Simulation summary

1. Al$_5$TiHfSi (Pmm2), spin-orbit: if heavy: the Boltzmann equation for a metal (on r2SCAN's electron-phonon coupling, with PBEsol's spin-orbit correction) phonon-limited electrical resistivity at 300 K 15.40 uOhm cm, r2SCAN electron-phonon resistivity at 300 K in the lowest-resistivity direction, including any SOC correction 12.83 uOhm cm, r2SCAN electrical resistivity anisotropy ratio (max/min, including any SOC correction) 1.75, electron mean free path λ at 300 K (r2SCAN, with any SOC correction) 18.0 nm, electron transport relaxation time τ$_{tr}$ at 300 K (Drude model, r2SCAN, incl. any SOC correction) 30.0 fs, electrical resistivity of a square nanowire 8 nm wide at 300 K (r2SCAN, with any SOC correction) 43.8 uOhm cm
2. TiLiB$_4$ (P6/mmm), spin-orbit: if heavy: phonons alone in r2SCAN, at 300 K phonon-limited electrical resistivity at 300 K 13.69 uOhm cm, electron mean free path λ at 300 K (r2SCAN, with any SOC correction) 11.9 nm
3. AlMgYB$_6$ (Pmma), spin-orbit: if heavy: phonons alone in r2SCAN, at 300 K phonon-limited electrical resistivity at 300 K 7.01 uOhm cm, electron mean free path λ at 300 K (r2SCAN, with any SOC correction) 32.5 nm
4. BeNiAs (F$\bar{4}$3m), spin-orbit: if heavy: phonons alone in r2SCAN, at 300 K phonon-limited electrical resistivity at 300 K 18.30 uOhm cm, electron mean free path λ at 300 K (r2SCAN, with any SOC correction) 5.1 nm
5. Ni$_3$MnTi$_2$Sb$_3$ (Imm2): phonons alone in PBEsol, with the spins held in order, at 300 K phonon-limited electrical resistivity at 300 K 56.35 uOhm cm, electron mean free path due to electron-phonon scattering at 300 K 4.8 nm
6. La$_3$As$_2$Se (Immm), spin-orbit: if heavy: phonons alone in r2SCAN, at 300 K phonon-limited electrical resistivity at 300 K 21.70 uOhm cm, electron mean free path λ at 300 K (r2SCAN, with any SOC correction) 11.9 nm
7. Fe$_4$MnHf (F$\bar{4}$3m): phonons alone in PBEsol, with the spins held in order, at 300 K phonon-limited electrical resistivity at 300 K 19.15 uOhm cm, electron mean free path due to electron-phonon scattering at 300 K 6.8 nm
8. AgCuBa (P$\bar{6}$m2), spin-orbit: if heavy: phonons alone in r2SCAN, at 300 K phonon-limited electrical resistivity at 300 K 14.84 uOhm cm, electron mean free path λ at 300 K (r2SCAN, with any SOC correction) 15.1 nm
9. Be16BC7 (Fm-3m), spin-orbit: if heavy: phonons alone in r2SCAN, at 300 K phonon-limited electrical resistivity at 300 K 13.41 uOhm cm, electron mean free path λ at 300 K (r2SCAN, with any SOC correction) 20.5 nm
10. Mn2FeB4 (Immm): phonons alone in PBEsol, with the spins held in order, at 300 K phonon-limited electrical resistivity at 300 K 69.37 uOhm cm, electron mean free path due to electron-phonon scattering at 300 K 1.7 nm
11. Sc$_3$N$_2$S (P6$_3$/mmc), spin-orbit: if heavy: phonons alone in r2SCAN, at 300 K phonon-limited electrical resistivity at 300 K 17.53 uOhm cm, electron mean free path λ at 300 K (r2SCAN, with any SOC correction) 12.8 nm
12. SnCo$_2$Fe$_5$ (R$\bar{3}$m): phonons alone in PBEsol, with the spins held in order, at 300 K phonon-limited electrical resistivity at 300 K 7.64 uOhm cm, electron mean free path due to electron-phonon scattering at 300 K 19.7 nm
13. CuNi$_3$Co$_4$ (I4/mmm): phonons alone in PBEsol, with the spins held in order, at 300 K phonon-limited electrical resistivity at 300 K 2.36 uOhm cm, electron mean free path due to electron-phonon scattering at 300 K 56.7 nm
14. ordered Ta$_{0.5}$Nb$_{0.5}$N (P$\bar{6}$m2), spin-orbit: if heavy: the Boltzmann equation for a metal (on r2SCAN's electron-phonon coupling, with PBEsol's spin-orbit correction) phonon-limited electrical resistivity at 300 K 46.59 uOhm cm, r2SCAN electron-phonon resistivity at 300 K in the lowest-resistivity direction, including any SOC correction 32.56 uOhm cm, r2SCAN electrical resistivity anisotropy ratio (max/min, including any SOC correction) 10.39, electron mean free path λ at 300 K (r2SCAN, with any SOC correction) 23.1 nm, electron transport relaxation time τ$_{tr}$ at 300 K (Drude model, r2SCAN, incl. any SOC correction) 38.2 fs, electrical resistivity of a square nanowire 8 nm wide at 300 K (r2SCAN, with any SOC correction) 71.3 uOhm cm
15. MgHf3B8 (P6/mmm), spin-orbit: if heavy: the Boltzmann equation for a metal (on r2SCAN's electron-phonon coupling, with PBEsol's spin-orbit correction) phonon-limited electrical resistivity at 300 K 22.17 uOhm cm, r2SCAN electron-phonon resistivity at 300 K in the lowest-resistivity direction, including any SOC correction 20.20 uOhm cm, r2SCAN electrical resistivity anisotropy ratio (max/min, including any SOC correction) 1.15, electron mean free path λ at 300 K (r2SCAN, with any SOC correction) 17.0 nm, electron transport relaxation time τ$_{tr}$ at 300 K (Drude model, r2SCAN, incl. any SOC correction) 26.0 fs, electrical resistivity of a square nanowire 8 nm wide at 300 K (r2SCAN, with any SOC correction) 51.5 uOhm cm
16. MnTiB$_4$ (P6/mmm): phonons alone in PBEsol, with the spins held in order, at 300 K phonon-limited electrical resistivity at 300 K 25.29 uOhm cm, electron mean free path due to electron-phonon scattering at 300 K 11.5 nm